Relaxed structures from a DFT study of the ligand transfer F* + Ga(CH3)3 → CH3* + GaF(CH3)2, which hands CH3 to a top Al atom (originally bonded to 5 F) on α-AlF3(01-12) at its fivefold site

They can include metastable forms and reference structures, such as a clean host or a free molecule. Learned potentials proposed many of the starting structures, and made any amorphous part.

A slab (48 Al, 3 C, 144 F, 1 Ga and 9 H atoms), relaxed in r2SCAN+rVV10 with the first 56 atoms held:
205
Lattice="13.872 0 0 0.5614 13.8607 0 0 0 30" pbc="T T F"
F 6.68 0.451 6
F 13.616 0.451 6.001
F 3.353 3.916 6
F 10.285 3.914 6.001
F 6.958 7.379 6.001
F 13.898 7.383 6
F 3.633 10.847 6
F 10.57 10.849 6
F 1.965 0.369 7.363
F 8.901 0.369 7.363
F 3.991 1.794 7.396
F 10.927 1.794 7.397
F 5.574 3.834 7.363
F 12.509 3.834 7.362
F 0.663 5.26 7.395
F 7.6 5.259 7.396
F 2.246 7.3 7.363
F 9.181 7.299 7.362
F 4.272 8.725 7.396
F 11.207 8.725 7.395
F 5.854 10.765 7.363
F 12.791 10.765 7.363
F 0.944 12.19 7.396
F 7.88 12.19 7.396
Al 0.153 0.141 7.579
Al 7.089 0.141 7.579
Al 3.762 3.606 7.579
Al 10.697 3.606 7.58
Al 0.434 7.072 7.579
Al 7.37 7.071 7.579
Al 4.042 10.536 7.579
Al 10.978 10.537 7.579
Al 3.605 0.18 7.966
Al 10.541 0.18 7.967
Al 0.277 3.646 7.966
Al 7.214 3.645 7.967
Al 3.886 7.111 7.966
Al 10.822 7.111 7.965
Al 0.559 10.576 7.966
Al 7.494 10.576 7.966
F 6.93 1.913 8.076
F 13.866 1.913 8.076
F 2.002 3.298 8.083
F 8.938 3.297 8.086
F 3.603 5.378 8.076
F 10.539 5.378 8.075
F 5.611 6.763 8.085
F 12.546 6.763 8.082
F 7.211 8.843 8.075
F 14.147 8.843 8.077
F 2.283 10.227 8.084
F 9.219 10.228 8.083
F 3.883 12.308 8.076
F 10.819 12.308 8.077
F 5.891 13.693 8.084
F 12.827 13.693 8.084
F 4.146 3.336 9.415
F 0.817 6.802 9.42
F 7.746 6.809 9.424
F 4.419 10.271 9.424
F 11.357 10.266 9.416
F 1.098 13.727 9.418
F 8.025 13.735 9.423
F 11.054 3.367 9.476
F 3.292 0.605 9.615
F 10.226 0.597 9.615
F 6.925 4.073 9.619
F 13.837 4.079 9.608
F 3.568 7.54 9.613
F 10.508 7.513 9.618
F 7.175 11 9.614
F 14.118 10.999 9.616
F 2.137 4.067 10.85
F 5.455 0.601 10.882
F 12.397 0.584 10.872
F 0.689 2.01 10.861
F 7.603 2.016 10.884
F 4.275 5.487 10.876
F 5.732 7.536 10.872
F 12.676 7.524 10.865
F 0.946 8.943 10.886
F 7.878 8.951 10.883
F 2.408 10.992 10.879
F 9.34 10.998 10.875
F 4.554 12.414 10.884
F 11.492 12.402 10.864
F 9.077 4.068 10.969
F 11.215 5.475 10.96
Al 0.274 0.275 11.129
Al 7.211 0.279 11.14
Al 3.884 3.745 11.126
Al 0.55 7.202 11.134
Al 7.486 7.21 11.141
Al 4.16 10.675 11.14
Al 11.094 10.671 11.131
Al 3.743 0.284 11.349
Al 10.679 0.268 11.348
Al 0.426 3.74 11.326
Al 10.83 3.732 11.258
Al 4.023 7.215 11.345
Al 0.694 10.673 11.349
Al 7.356 3.75 11.359
Al 10.958 7.209 11.354
Al 7.628 10.679 11.35
F 3.49 2.047 11.613
F 10.433 2.011 11.63
F 5.592 3.424 11.595
F 12.575 3.388 11.615
F 7.088 5.517 11.613
F 14.052 5.501 11.617
F 2.27 6.889 11.611
F 9.199 6.899 11.621
F 3.771 8.977 11.618
F 10.704 8.979 11.591
F 5.873 10.355 11.615
F 12.814 10.351 11.61
F 7.374 12.441 11.612
F 14.325 12.437 11.617
F 2.552 13.815 11.613
F 9.483 13.803 11.61
F 6.901 0.736 12.88
F 13.84 0.754 12.863
F 3.569 4.212 12.864
F 7.158 7.683 12.874
F 14.112 7.654 12.877
F 3.85 11.143 12.879
F 10.785 11.129 12.869
F 0.883 3.477 13.04
F 10.619 4.11 13.006
F 4.13 0.012 13.073
F 7.681 3.471 13.073
F 4.41 6.944 13.068
F 11.373 7.018 13.063
F 1.089 10.391 13.068
F 8.007 10.409 13.073
F 11.623 13.796 13.059
F 11.225 2.061 14.331
F 2.118 0.647 14.413
F 4.274 2.149 14.409
F 5.719 4.125 14.42
F 12.763 4.143 14.387
F 7.861 5.632 14.427
F 2.391 7.587 14.396
F 9.313 7.635 14.402
F 4.538 9.083 14.424
F 11.499 9.092 14.447
F 5.996 11.043 14.439
F 12.948 11.045 14.397
F 1.245 12.535 14.376
F 8.137 12.54 14.415
Al 0.38 0.405 14.5
Al 7.301 0.42 14.531
F 9.045 0.621 14.464
Al 3.995 3.888 14.506
F 0.975 5.618 14.513
Al 0.649 7.365 14.526
Al 7.58 7.361 14.521
Al 4.256 10.821 14.528
Al 11.2 10.819 14.517
Al 10.978 3.815 14.821
Al 0.585 3.852 14.828
Al 3.882 0.404 14.909
Al 10.83 0.395 14.886
Al 7.49 3.867 14.908
Al 4.153 7.334 14.902
Al 11.075 7.337 14.891
Al 0.832 10.805 14.897
Al 7.768 10.797 14.915
F 9.219 3.511 15.031
F 10.724 5.602 15.005
F 5.669 0.082 15.109
F 12.648 0.064 15.094
F 0.251 2.069 15.103
F 7.136 2.056 15.135
F 2.367 3.545 15.089
F 3.833 5.53 15.117
F 5.947 7.036 15.102
F 12.907 7.023 15.116
F 0.524 9.006 15.14
F 7.434 9.005 15.138
F 2.631 10.492 15.105
F 9.567 10.491 15.086
F 4.121 12.468 15.138
F 11.078 12.45 15.137
F 3.562 0.841 16.488
F 10.604 0.76 16.501
F 0.41 4.175 16.534
F 7.175 4.275 16.495
F 3.832 7.727 16.489
F 10.814 7.732 16.492
F 0.542 11.248 16.476
F 7.499 11.211 16.505
H 12.149 2.706 16.595
C 11.493 3.562 16.768
H 11.925 4.546 16.945
H 10.674 3.314 17.436
H 13.286 0.881 17.708
H 1.089 1.511 17.73
C 0.107 1.558 18.21
Ga 13.323 3.387 18.182
H 13.006 5.816 18.825
H 0.227 1.211 19.237
C 13.285 4.913 19.368
H 0.392 5.062 19.825
H 12.557 4.755 20.164

A slab (48 Al, 3 C, 144 F, 1 Ga and 9 H atoms), relaxed in r2SCAN+rVV10 with the first 56 atoms held:
205
Lattice="13.872 0 0 0.5614 13.8607 0 0 0 30" pbc="T T F"
F 6.68 0.451 6
F 13.616 0.451 6.001
F 3.353 3.916 6
F 10.285 3.914 6.001
F 6.958 7.379 6.001
F 13.898 7.383 6
F 3.633 10.847 6
F 10.57 10.849 6
F 1.965 0.369 7.363
F 8.901 0.369 7.363
F 3.991 1.794 7.396
F 10.927 1.794 7.397
F 5.574 3.834 7.363
F 12.509 3.834 7.362
F 0.663 5.26 7.395
F 7.6 5.259 7.396
F 2.246 7.3 7.363
F 9.181 7.299 7.362
F 4.272 8.725 7.396
F 11.207 8.725 7.395
F 5.854 10.765 7.363
F 12.791 10.765 7.363
F 0.944 12.19 7.396
F 7.88 12.19 7.396
Al 0.153 0.141 7.579
Al 7.089 0.141 7.579
Al 3.762 3.606 7.579
Al 10.697 3.606 7.58
Al 0.434 7.072 7.579
Al 7.37 7.071 7.579
Al 4.042 10.536 7.579
Al 10.978 10.537 7.579
Al 3.605 0.18 7.966
Al 10.541 0.18 7.967
Al 0.277 3.646 7.966
Al 7.214 3.645 7.967
Al 3.886 7.111 7.966
Al 10.822 7.111 7.965
Al 0.559 10.576 7.966
Al 7.494 10.576 7.966
F 6.93 1.913 8.076
F 13.866 1.913 8.076
F 2.002 3.298 8.083
F 8.938 3.297 8.086
F 3.603 5.378 8.076
F 10.539 5.378 8.075
F 5.611 6.763 8.085
F 12.546 6.763 8.082
F 7.211 8.843 8.075
F 14.147 8.843 8.077
F 2.283 10.227 8.084
F 9.219 10.228 8.083
F 3.883 12.308 8.076
F 10.819 12.308 8.077
F 5.891 13.693 8.084
F 12.827 13.693 8.084
F 4.146 3.338 9.421
F 11.066 3.357 9.445
F 0.803 6.807 9.434
F 7.743 6.809 9.424
F 4.419 10.269 9.424
F 11.354 10.277 9.419
F 1.093 13.727 9.419
F 8.027 13.737 9.426
F 3.295 0.603 9.616
F 10.23 0.589 9.62
F 6.917 4.072 9.618
F 13.844 4.069 9.613
F 3.582 7.532 9.617
F 10.509 7.527 9.61
F 7.176 11.003 9.613
F 14.112 10.991 9.615
F 5.458 0.6 10.883
F 12.393 0.587 10.881
F 0.679 2.004 10.871
F 7.612 2.019 10.885
F 2.14 4.06 10.872
F 9.076 4.072 10.924
F 4.291 5.481 10.884
F 11.212 5.481 10.941
F 5.737 7.536 10.894
F 12.675 7.527 10.906
F 0.944 8.936 10.896
F 7.878 8.953 10.88
F 2.404 10.986 10.873
F 9.338 11.01 10.876
F 4.553 12.408 10.885
F 11.494 12.408 10.903
Al 0.274 0.268 11.135
Al 7.211 0.281 11.144
Al 3.889 3.74 11.138
Al 7.485 7.212 11.141
Al 4.154 10.669 11.141
Al 11.09 10.676 11.136
Al 10.828 3.732 11.19
Al 0.558 7.195 11.166
Al 0.426 3.734 11.342
Al 10.949 7.222 11.333
Al 0.69 10.665 11.348
Al 7.625 10.683 11.348
Al 3.745 0.277 11.352
Al 10.68 0.276 11.364
Al 7.359 3.75 11.357
Al 4.025 7.207 11.36
F 3.497 2.041 11.616
F 10.427 2.025 11.613
F 5.605 3.416 11.606
F 12.555 3.395 11.602
F 7.095 5.515 11.617
F 14.042 5.492 11.619
F 2.281 6.867 11.605
F 9.197 6.893 11.602
F 3.769 8.971 11.617
F 10.685 8.987 11.578
F 12.805 10.345 11.609
F 5.872 10.353 11.612
F 7.373 12.445 11.616
F 14.319 12.429 11.609
F 2.553 13.81 11.61
F 9.485 13.809 11.618
F 13.836 0.722 12.869
F 6.911 0.752 12.883
F 10.572 4.105 12.941
F 3.593 4.209 12.873
F 0.309 7.63 12.912
F 7.201 7.684 12.885
F 3.835 11.128 12.88
F 10.772 11.103 12.887
F 11.058 0.008 13.091
F 0.837 3.45 13.054
F 7.728 3.481 13.077
F 4.4 6.947 13.087
F 11.284 7.061 13.053
F 1.081 10.396 13.064
F 8.011 10.409 13.067
F 4.698 13.855 13.07
F 2.12 0.614 14.412
F 4.298 2.133 14.39
F 5.739 4.113 14.441
F 12.708 4.122 14.4
F 0.967 5.572 14.448
F 7.89 5.635 14.404
F 5.983 11.046 14.393
F 12.919 11.033 14.376
F 1.222 12.515 14.404
F 8.148 12.551 14.399
Al 0.375 0.387 14.515
Al 7.311 0.43 14.535
F 9.057 0.642 14.468
F 11.249 2.122 14.487
Al 4.003 3.869 14.519
Al 7.568 7.363 14.541
F 2.397 7.562 14.488
F 4.534 9.073 14.451
Al 4.241 10.809 14.532
Al 11.177 10.832 14.543
Al 0.657 7.309 14.607
F 9.31 7.649 14.564
F 11.452 9.09 14.599
Al 10.962 3.862 14.663
Al 3.886 0.395 14.908
Al 0.587 3.819 14.884
Al 7.509 3.874 14.911
F 10.686 5.579 14.925
F 12.841 6.969 14.944
Al 4.153 7.317 14.945
Al 11.078 7.319 14.875
Al 0.809 10.777 14.894
Al 7.738 10.815 14.901
Al 10.83 0.401 14.95
F 5.684 0.086 15.103
F 12.629 0.052 15.107
F 0.241 2.031 15.094
F 7.168 2.073 15.142
F 2.383 3.507 15.068
F 9.279 3.524 15.082
F 3.85 5.51 15.138
F 5.955 7.007 15.107
F 0.476 8.991 15.099
F 7.402 9.018 15.126
F 2.611 10.48 15.105
F 9.537 10.511 15.102
F 4.125 12.454 15.143
F 11.064 12.46 15.157
F 3.593 0.834 16.484
F 10.551 0.774 16.546
F 0.362 4.131 16.504
H 11.991 4.101 16.479
F 7.248 4.32 16.493
F 3.91 7.717 16.539
F 0.484 11.189 16.473
F 7.445 11.236 16.482
F 10.954 7.479 16.571
H 0.481 6.366 16.76
H 10.297 4.528 17.109
C 11.362 4.43 17.322
H 13.728 8.001 17.286
C 13.852 6.948 17.547
Ga 12.072 6.183 18.014
H 11.472 3.636 18.063
H 0.659 6.914 18.401
H 10.12 6.627 19.61
C 11.189 6.844 19.626
H 11.324 7.921 19.733
H 11.611 6.368 20.514

A slab (48 Al, 1 C, 143 F and 3 H atoms), relaxed in r2SCAN+rVV10 with the first 56 atoms held:
195
Lattice="13.872 0 0 0.5614 13.8607 0 0 0 30" pbc="T T F"
F 6.68 0.451 6
F 13.616 0.451 6.001
F 3.353 3.916 6
F 10.285 3.914 6.001
F 6.958 7.379 6.001
F 13.898 7.383 6
F 3.633 10.847 6
F 10.57 10.849 6
F 1.965 0.369 7.363
F 8.901 0.369 7.363
F 3.991 1.794 7.396
F 10.927 1.794 7.397
F 5.574 3.834 7.363
F 12.509 3.834 7.362
F 0.663 5.26 7.395
F 7.6 5.259 7.396
F 2.246 7.3 7.363
F 9.181 7.299 7.362
F 4.272 8.725 7.396
F 11.207 8.725 7.395
F 5.854 10.765 7.363
F 12.791 10.765 7.363
F 0.944 12.19 7.396
F 7.88 12.19 7.396
Al 0.153 0.141 7.579
Al 7.089 0.141 7.579
Al 3.762 3.606 7.579
Al 10.697 3.606 7.58
Al 0.434 7.072 7.579
Al 7.37 7.071 7.579
Al 4.042 10.536 7.579
Al 10.978 10.537 7.579
Al 3.605 0.18 7.966
Al 10.541 0.18 7.967
Al 0.277 3.646 7.966
Al 7.214 3.645 7.967
Al 3.886 7.111 7.966
Al 10.822 7.111 7.965
Al 0.559 10.576 7.966
Al 7.494 10.576 7.966
F 6.93 1.913 8.076
F 13.866 1.913 8.076
F 2.002 3.298 8.083
F 8.938 3.297 8.086
F 3.603 5.378 8.076
F 10.539 5.378 8.075
F 5.611 6.763 8.085
F 12.546 6.763 8.082
F 7.211 8.843 8.075
F 14.147 8.843 8.077
F 2.283 10.227 8.084
F 9.219 10.228 8.083
F 3.883 12.308 8.076
F 10.819 12.308 8.077
F 5.891 13.693 8.084
F 12.827 13.693 8.084
F 4.141 3.342 9.416
F 0.825 6.804 9.417
F 7.751 6.811 9.428
F 4.421 10.27 9.425
F 11.354 10.262 9.422
F 1.09 13.728 9.424
F 8.023 13.734 9.423
F 11.039 3.367 9.488
F 3.289 0.602 9.615
F 10.233 0.583 9.622
F 6.933 4.082 9.619
F 13.849 4.072 9.614
F 3.577 7.541 9.616
F 10.466 7.553 9.587
F 7.185 10.997 9.617
F 14.114 10.994 9.616
F 12.674 7.529 10.82
F 5.452 0.597 10.877
F 12.391 0.578 10.883
F 0.685 2.006 10.873
F 7.603 2.018 10.88
F 2.136 4.075 10.864
F 4.277 5.494 10.873
F 11.215 5.481 10.908
F 5.745 7.547 10.897
F 0.948 8.942 10.886
F 7.889 8.951 10.887
F 2.407 10.99 10.876
F 9.348 10.987 10.898
F 4.554 12.411 10.884
F 11.482 12.387 10.905
F 9.076 4.076 10.989
Al 0.27 0.277 11.143
Al 7.206 0.284 11.142
Al 3.881 3.747 11.132
Al 0.554 7.2 11.129
Al 7.492 7.21 11.144
Al 4.159 10.676 11.14
Al 11.099 10.661 11.137
Al 10.827 3.736 11.298
Al 10.956 7.201 11.253
Al 0.697 10.674 11.348
Al 3.738 0.285 11.351
Al 10.677 0.271 11.365
Al 0.425 3.737 11.352
Al 7.354 3.75 11.36
Al 4.026 7.216 11.351
Al 7.627 10.682 11.354
F 3.489 2.048 11.61
F 5.593 3.427 11.582
F 12.569 3.391 11.609
F 7.092 5.526 11.619
F 14.038 5.513 11.608
F 2.268 6.897 11.623
F 9.22 6.896 11.617
F 3.771 8.978 11.616
F 10.716 8.952 11.585
F 12.816 10.335 11.609
F 5.875 10.352 11.616
F 7.376 12.439 11.614
F 14.32 12.43 11.619
F 2.549 13.809 11.612
F 9.478 13.802 11.607
F 10.426 2.013 11.652
F 6.885 0.738 12.877
F 13.834 0.737 12.882
F 3.597 4.221 12.865
F 7.246 7.699 12.894
F 14.071 7.68 12.873
F 10.787 11.003 12.912
F 3.84 11.137 12.879
F 10.644 4.181 13.025
F 11.396 7.007 12.978
F 4.119 0.004 13.07
F 0.863 3.467 13.051
F 7.659 3.466 13.073
F 4.435 6.954 13.068
F 1.083 10.39 13.073
F 8.012 10.413 13.08
F 11.629 13.769 13.063
F 11.225 2.045 14.315
F 2.102 0.614 14.432
F 9.04 0.617 14.366
F 4.27 2.143 14.387
F 12.744 4.163 14.363
F 0.964 5.644 14.362
F 7.895 5.649 14.377
F 2.412 7.608 14.367
F 4.547 9.089 14.426
F 12.911 10.913 14.392
F 5.99 11.045 14.409
F 1.181 12.529 14.415
F 8.137 12.543 14.442
Al 0.354 0.427 14.538
Al 7.306 0.434 14.529
Al 3.987 3.884 14.518
F 5.722 4.115 14.464
Al 0.684 7.348 14.504
Al 7.579 7.348 14.549
Al 4.246 10.823 14.53
Al 11.176 10.807 14.577
Al 11.15 7.239 14.666
F 9.384 7.618 14.652
F 11.419 9.004 14.821
Al 3.876 0.41 14.909
Al 10.811 0.408 14.89
Al 0.556 3.878 14.898
Al 7.516 3.865 14.909
Al 4.156 7.334 14.905
Al 0.824 10.789 14.904
Al 7.734 10.816 14.914
F 9.243 3.549 14.982
Al 11.049 3.747 14.976
F 5.672 0.09 15.09
F 12.617 0.076 15.131
F 0.251 2.075 15.14
F 2.368 3.548 15.066
F 3.835 5.545 15.105
F 5.956 7.029 15.113
F 12.874 7.046 15.12
F 0.532 8.97 15.143
F 7.451 8.999 15.13
F 2.619 10.494 15.108
F 9.539 10.492 15.12
F 11.088 12.432 15.136
F 4.126 12.462 15.14
F 7.167 2.061 15.161
F 10.762 5.675 15.19
F 10.429 0.705 16.477
F 3.594 0.837 16.49
F 0.425 4.391 16.475
F 7.237 4.359 16.476
F 3.84 7.755 16.481
F 0.473 11.179 16.481
F 7.444 11.176 16.51
C 11.416 3.515 16.87
H 12.096 2.689 17.092
H 11.87 4.403 17.317
H 10.494 3.3 17.416

A molecule (2 C, 1 F, 1 Ga and 6 H atoms), relaxed in r2SCAN+rVV10:
10
pbc="F F F"
F 0.108 1.093 -1.935
Ga 0.024 0.21 -0.403
C 1.785 -0.033 0.366
H 2.133 0.921 0.767
H 1.795 -0.77 1.168
H 2.483 -0.335 -0.415
C -1.807 -0.221 0.057
H -2.339 0.701 0.3
H -2.301 -0.664 -0.808
H -1.881 -0.901 0.903

A slab (48 Al, 3 C, 144 F, 1 Ga and 9 H atoms), relaxed in r2SCAN+rVV10 with the first 56 atoms held:
205
Lattice="13.872 0 0 0.5614 13.8607 0 0 0 30" pbc="T T F"
F 6.68 0.451 6
F 13.616 0.451 6.001
F 3.353 3.916 6
F 10.285 3.914 6.001
F 6.958 7.379 6.001
F 13.898 7.383 6
F 3.633 10.847 6
F 10.57 10.849 6
F 1.965 0.369 7.363
F 8.901 0.369 7.363
F 3.991 1.794 7.396
F 10.927 1.794 7.397
F 5.574 3.834 7.363
F 12.509 3.834 7.362
F 0.663 5.26 7.395
F 7.6 5.259 7.396
F 2.246 7.3 7.363
F 9.181 7.299 7.362
F 4.272 8.725 7.396
F 11.207 8.725 7.395
F 5.854 10.765 7.363
F 12.791 10.765 7.363
F 0.944 12.19 7.396
F 7.88 12.19 7.396
Al 0.153 0.141 7.579
Al 7.089 0.141 7.579
Al 3.762 3.606 7.579
Al 10.697 3.606 7.58
Al 0.434 7.072 7.579
Al 7.37 7.071 7.579
Al 4.042 10.536 7.579
Al 10.978 10.537 7.579
Al 3.605 0.18 7.966
Al 10.541 0.18 7.967
Al 0.277 3.646 7.966
Al 7.214 3.645 7.967
Al 3.886 7.111 7.966
Al 10.822 7.111 7.965
Al 0.559 10.576 7.966
Al 7.494 10.576 7.966
F 6.93 1.913 8.076
F 13.866 1.913 8.076
F 2.002 3.298 8.083
F 8.938 3.297 8.086
F 3.603 5.378 8.076
F 10.539 5.378 8.075
F 5.611 6.763 8.085
F 12.546 6.763 8.082
F 7.211 8.843 8.075
F 14.147 8.843 8.077
F 2.283 10.227 8.084
F 9.219 10.228 8.083
F 3.883 12.308 8.076
F 10.819 12.308 8.077
F 5.891 13.693 8.084
F 12.827 13.693 8.084
F 4.141 3.34 9.413
F 0.83 6.802 9.41
F 4.42 10.274 9.424
F 11.355 10.26 9.421
F 1.092 13.73 9.423
F 8.023 13.732 9.419
F 11.04 3.359 9.486
F 7.731 6.831 9.47
F 3.285 0.609 9.612
F 10.23 0.586 9.621
F 6.933 4.081 9.616
F 13.848 4.074 9.614
F 3.589 7.552 9.614
F 10.466 7.552 9.586
F 7.186 10.979 9.622
F 14.109 11.001 9.614
F 12.678 7.53 10.791
F 5.449 0.605 10.874
F 12.39 0.58 10.876
F 0.686 2.012 10.872
F 7.605 2.014 10.867
F 2.139 4.082 10.87
F 4.276 5.496 10.862
F 11.224 5.469 10.895
F 0.947 8.949 10.878
F 2.403 10.999 10.869
F 9.346 10.982 10.891
F 4.55 12.42 10.877
F 11.478 12.386 10.901
F 9.077 4.063 11.003
F 5.749 7.549 10.955
F 7.885 8.944 10.959
Al 0.269 0.281 11.139
Al 7.204 0.282 11.135
Al 3.883 3.752 11.125
Al 0.551 7.206 11.118
Al 4.155 10.683 11.138
Al 11.095 10.655 11.136
Al 7.498 7.202 11.235
Al 10.962 7.193 11.247
Al 3.735 0.291 11.346
Al 0.427 3.743 11.349
Al 7.351 3.741 11.347
Al 10.832 3.732 11.289
Al 4.024 7.223 11.344
Al 0.694 10.679 11.345
Al 10.676 0.267 11.358
Al 7.624 10.68 11.364
F 3.484 2.054 11.608
F 5.592 3.415 11.574
F 12.572 3.39 11.615
F 7.09 5.495 11.634
F 14.035 5.517 11.606
F 2.261 6.9 11.603
F 9.243 6.869 11.621
F 10.726 8.944 11.591
F 3.76 8.988 11.613
F 12.815 10.339 11.609
F 5.867 10.367 11.624
F 7.37 12.446 11.601
F 14.318 12.437 11.619
F 2.546 13.817 11.614
F 9.476 13.804 11.606
F 10.431 2.011 11.652
F 6.88 0.745 12.874
F 13.829 0.747 12.877
F 3.631 4.23 12.867
F 11.468 6.976 12.949
F 14.064 7.691 12.859
F 10.785 11.007 12.909
F 3.823 11.162 12.873
F 0.876 3.478 13.05
F 10.646 4.179 13.029
F 7.291 7.605 12.998
F 4.114 0.009 13.067
F 7.624 3.409 13.069
F 4.386 6.949 13.055
F 1.08 10.399 13.072
F 8.021 10.466 13.081
F 11.636 13.767 13.056
F 9.042 0.64 14.337
F 11.238 2.048 14.291
F 12.756 4.189 14.338
F 2.39 7.637 14.336
F 2.098 0.631 14.44
F 4.271 2.154 14.355
F 7.848 5.56 14.36
F 0.971 5.657 14.364
F 4.528 9.115 14.411
F 12.909 10.94 14.393
F 5.977 11.093 14.404
F 1.177 12.544 14.413
Al 0.348 0.439 14.531
Al 7.311 0.435 14.52
Al 3.978 3.891 14.522
Al 0.668 7.364 14.491
F 9.432 7.643 14.451
Al 4.241 10.848 14.519
F 8.149 12.558 14.459
F 5.726 4.095 14.628
Al 11.141 7.25 14.62
Al 11.17 10.809 14.574
Al 7.622 7.306 14.764
F 11.44 9.016 14.812
Al 3.876 0.424 14.898
Al 10.809 0.412 14.871
Al 7.542 3.847 14.855
Al 11.067 3.76 14.928
Al 0.561 3.892 14.887
Al 4.134 7.356 14.863
Al 0.818 10.801 14.9
Al 7.726 10.814 14.912
F 9.257 3.53 14.987
F 5.674 0.112 15.083
F 12.615 0.089 15.137
F 0.243 2.09 15.128
F 2.366 3.537 15.071
F 3.799 5.549 15.097
F 5.881 7.018 15.055
F 12.868 7.049 15.108
F 0.519 8.984 15.141
F 7.417 9.052 15.065
F 2.613 10.518 15.109
F 9.543 10.501 15.135
F 11.082 12.444 15.126
F 4.112 12.487 15.148
F 7.187 2.064 15.189
F 10.757 5.686 15.183
F 3.784 7.76 16.448
F 10.408 0.722 16.455
F 3.621 0.884 16.478
F 7.37 4.274 16.546
F 0.428 4.395 16.469
F 7.999 6.986 16.457
F 0.475 11.192 16.481
F 7.437 11.203 16.507
C 11.473 3.469 16.814
H 12.196 2.664 16.964
H 11.908 4.345 17.3
H 10.584 3.17 17.374
H 5.087 6.326 17.591
Ga 7.535 5.715 17.942
H 10.035 5.366 17.974
C 5.688 5.954 18.417
C 9.278 5.544 18.735
H 5.285 4.995 18.75
H 5.595 6.663 19.241
H 9.515 6.465 19.27
H 9.313 4.719 19.446
